Computed values

When the reaction Ru(Me-amd)2(CO)* → Ru(Me-amd)2* + CO* on Ru(0001) (Me-amd: N,N'-dimethylacetamidinate) is calculated with rev-vdW-DF2 (remark: this method puts whole depositions too far uphill), the reaction energy (each species adsorbed separately) is -0.16 eV.

When the etch step (*Ge)2(*SiH)GeH + F2(g) → (*Ge)2GeHF + *SiHF (F2 breaking the Ge-Si dimer bond) on Si0.5Ge0.5(100)-(2×1), with one H on each dimer atom (1.22 nm² slab cell) is calculated with HSE06-D3(BJ)//r2SCAN+rVV10 (remark: not checked against measurements; one random arrangement of the alloy), the reaction energy (from the separated reactants to the product) is -6.95 eV and the reaction energy (from the separated reactants to the product, at the best site found) is -7.06 eV.

We ran optB88-vdW//rev-vdW-DF2 on the bimolecular surface step from Al(CH3CH(CH2)CH3)3* + TiF4* to Al(CH3CH(CH2)CH3)3F* + TiF3* on Al3Ti(110) terminated by Al atoms (remark: this method puts whole depositions too far uphill) and found that its reaction energy (each species adsorbed separately) is 0.19 eV.

When the reaction SiCl3N(CH3)2* → SiCl2N(CH3)2* + Cl* on Si-terminated tetragonal MoSi2(112) is calculated with RPBE//rev-vdW-DF2 (remark: not checked against measurements), the reaction energy (each species adsorbed separately) is -1.25 eV.

We ran optB88-vdW//rev-vdW-DF2 on H loss from cyclo[CH(O)CHCHCHCHCH]* to the surface, giving cyclo[CCHCH(O)CHCHCH]* + H*, on Mo(321) (remark: not checked against measurements) and found that its reaction energy (each species adsorbed separately) is 0.01 eV.

We ran rev-vdW-DF2 on the reaction cyclo[CH2CH2CH2CH2CH2]* → cyclo[CH2CH2CH2CH2CH]* + H* on N-terminated ε-TaN(10-11) (remark: not checked against measurements) and found that its reaction energy (each species adsorbed separately) is -1.06 eV.

When the reaction SiClN(CH3)2* → SiN(CH3)2* + Cl* on Si-terminated tetragonal WSi2(112) is calculated with rev-vdW-DF2 (remark: not checked against measurements), the reaction energy (each species adsorbed separately) is -0.15 eV.

When the reaction OH* + BuNH2 → C4H10N* + H2O (BuNH2 = butylamine) on amorphous HfO2 with 6.7 OH per 100 Å² of surface (in-plane cell area 1.19 nm²) is calculated with rev-vdW-DF2//r2SCAN+rVV10 (remark: not checked against measurements; one patch of a glass that a learned potential made), the reaction energy (from the separated reactants to the adsorbed products) is -0.26 eV, the reaction energy (from the separated reactants to the separated products) is 0.57 eV and the desorption energy of the gaseous product is 0.83 eV.

We ran rev-vdW-DF2 on CNH* → CN* + H* on Co(0001) (remark: not checked against measurements) and found that its reaction energy (each species adsorbed separately) is -0.43 eV.

We ran optB88-vdW//rev-vdW-DF2 on CH3CH2CHC(a) → CH3CHCHC(a) + H(a) on Al3Sc(111)-Al/Sc (remark: not checked against measurements) and found that its reaction energy (each species adsorbed separately) is 0.20 eV.

When the etch step (*N)2SiF2 + H2O(g) → (*N)SiF2(OH) + *NH (H2O breaking the Si-N back bond; once the site has reacted with 1 HF; the site also has a dative bond to *NH) on NH2/NH-terminated a-Si3N4 (4.3 NH2 nm⁻², 4.3 NH nm⁻²) (at the Si that starts bonded to F at 1.64, F at 1.68, N at 1.86, N at 1.96 and N at 1.97 Å, whose 1.96 Å bond breaks, 1.16 nm² cell) is calculated with RPBE//r2SCAN+rVV10 (remark: not checked against measurements; one patch of a glass that a learned potential made; one site of one small amorphous model; other bonds change too; the surface is metastable, as it has a lower form), the reaction energy (from the separated reactants to the product, at the best site found) is -3.42 eV.

When the reaction Ti(C2H5)F3* → TiF3* + C2H5* on Al-terminated γ-TiAl(110) is calculated with rev-vdW-DF2 (remark: this method puts whole depositions too far uphill), the reaction energy (each species adsorbed separately) is 0.66 eV.

When MoH2* → MoH* + H* on the Si-terminated Mo3Si(110) surface is calculated with optB88-vdW//rev-vdW-DF2 (remark: this method puts whole depositions too far uphill), the reaction energy (each species adsorbed separately) is 0.21 eV.

When the reaction H2* + F* → HF* + H* on Si-terminated TaSi2(10-12) is calculated with optB88-vdW//rev-vdW-DF2 (remark: not checked against measurements), the reaction energy (each species adsorbed separately) is 0.79 eV.

When HCN* → CN* + H* on Rh(211) is calculated with rev-vdW-DF2 (remark: not checked against measurements), the reaction energy (each species adsorbed separately) is -0.35 eV.

When decomposition of adsorbed Si(CH3)(CHCH2) to adsorbed SiCHCH2 and adsorbed CH3 on the Cu(111) surface is calculated with r2SCAN+rVV10//rev-vdW-DF2 (remark: not checked against measurements), the reaction energy (each species adsorbed separately) is 0.83 eV.